bare W(110), reaction WCl5 → WCl4* + Cl* at a full inhibitor layer of aniline (bound by aniline → C6H6N* + ½ H2; 2.7 per nm²), 1.48 nm² cell, gas at 10 Pa by transition-state theory on r2SCAN+rVV10 (remark: not checked against measurements; may include the layer's own decomposition; other bonds change too; the adsorbed precursor is ionized, so this holds only at about one per cell; the product can fall back, so it assumes a further step that takes 1 s; with estimated vibrations) -> log10 of the net rate per site in s⁻¹, ignoring competing reactions (250 °C) 4.1, log10 of the net rate per site in s⁻¹, ignoring competing reactions (400 °C) 4.0
bare TiN(100), reaction C5H7N2* + H2 → IMe + H* at a full inhibitor layer of 1,3-dimethylimidazol-2-ylidene (bound by IMe → C5H7N2* + ½ H2; 3.4 per nm²), 1.78 nm² cell, gas at 10 Pa by transition-state theory on rev-vdW-DF2//r2SCAN+rVV10 (remark: r2SCAN+rVV10 missed its lab check on layers' densities and losses; a higher saddle may lie on the way) -> log10 of the net rate per site in s⁻¹, ignoring competing reactions (150 °C) -12.1, log10 of the net rate per site in s⁻¹, ignoring competing reactions (250 °C) -8.1, log10 of the net rate per site in s⁻¹, ignoring competing reactions (350 °C) -5.5, log10 of the net rate per site in s⁻¹, ignoring competing reactions (450 °C) -4.0
clean (111) facet of Cu, reaction [C5H4N]* + Ru(chd)(CO)3 → [C5H4N]Ru(chd)(CO)2* + CO (Ru(chd)(CO)3 = tricarbonyl(1,3-cyclohexadiene)ruthenium) at a full inhibitor layer of pyridine (bound by pyridine → C5H4N* + ½ H2; 4.7 per nm²), less one molecule per cell,, 1.48 nm² cell, gas at 10 Pa by transition-state theory on rev-vdW-DF2//r2SCAN+rVV10 (remark: not checked against measurements; from a constrained structure, not a true saddle; the final products' energy is unknown; with estimated vibrations) -> log10 of the net rate per site in s⁻¹, ignoring competing reactions (150 °C) -34.1, log10 of the net rate per site in s⁻¹, ignoring competing reactions (250 °C) -27.6, log10 of the net rate per site in s⁻¹, ignoring competing reactions (350 °C) -23.2
a-HfO2 with a surface OH coverage of 6.7 per nm², reaction [C6H5N]H* + Y(MeCp)3 → [C6H5N]Y(MeCp)2* + MeCpH (Y(MeCp)3 = tris(methylcyclopentadienyl)yttrium) at a full inhibitor layer of aniline (bound by aniline + OH* → C6H6N* + H2O; 4.2 per nm²), 1.19 nm² cell, gas at 10 Pa by transition-state theory on ωB97M-V//r2SCAN+rVV10 (remark: not checked against measurements; from a constrained structure, not a true saddle; one patch of a glass that a learned potential made; the final products' energy is unknown; with estimated vibrations) -> log10 of the net rate per site in s⁻¹, ignoring competing reactions (150 °C) -35.4, log10 of the net rate per site in s⁻¹, ignoring competing reactions (250 °C) -29.2, log10 of the net rate per site in s⁻¹, ignoring competing reactions (350 °C) -25.0
alpha-cristobalite SiO2(101) with 4.9 surface hydroxyls per nm² present as single silanols, reaction O-H* + MoCl5 → O-MoCl4* + HCl at a full inhibitor layer of (dimethylamino)trimethylsilane (bound by SiMe3(NMe2) + H* → SiC3H9* + C2H7N; 2.5 per nm²), less one molecule per cell,, 1.63 nm² cell, gas at 10 Pa by transition-state theory on rev-vdW-DF2//r2SCAN+rVV10 (remark: not checked against measurements; an unconfirmed saddle; with estimated vibrations) -> log10 of the net rate per site in s⁻¹, ignoring competing reactions (250 °C) -1.0, log10 of the net rate per site in s⁻¹, ignoring competing reactions (400 °C) -1.2, log10 of the net rate per site in s⁻¹, ignoring competing reactions (550 °C) -1.3
clean (0001) facet of Ru, reaction HfCp(NMe2)3 → C11H22HfN3* + H* (by C-H scission; HfCp(NMe2)3 = (cyclopentadienyl)tris(dimethylamido)hafnium) at a full inhibitor layer of octylphosphonic acid (bound by OctPO3H2 → PC8H18O3* + ½ H2; 5.7 per nm²), less one molecule per cell,, 1.57 nm² cell, gas at 10 Pa by transition-state theory on optB88-vdW//r2SCAN+rVV10 (remark: not checked against measurements; from a constrained structure, not a true saddle; the final products' energy is unknown; the inhibitors move aside, over an unknown barrier; the reference layer relaxed to a lower form; with estimated vibrations) -> log10 of the net rate per site in s⁻¹, ignoring competing reactions (150 °C) -80.4, log10 of the net rate per site in s⁻¹, ignoring competing reactions (250 °C) -66.4, log10 of the net rate per site in s⁻¹, ignoring competing reactions (350 °C) -56.8
clean (111) facet of Pt, reaction Ru(dmpd)2 → C14H21Ru* + H* (by C-H scission; Ru(dmpd)2 = bis(2,4-dimethylpentadienyl)ruthenium), 1.07 nm² cell, gas at 10 Pa by transition-state theory on rev-vdW-DF2//r2SCAN+rVV10 (remark: this method missed its lab check on sticking probabilities; a higher saddle may lie on the way; assumes that the H is carried off; its electronic state is in doubt; the adsorbed molecule has a nearly broken bond) -> log10 of the net rate per site in s⁻¹, ignoring competing reactions (150 °C) 1.3, log10 of the net rate per site in s⁻¹, ignoring competing reactions (250 °C) 3.6, log10 of the net rate per site in s⁻¹, ignoring competing reactions (350 °C) 4.1, log10 of the net rate per site in s⁻¹, ignoring competing reactions (450 °C) 4.1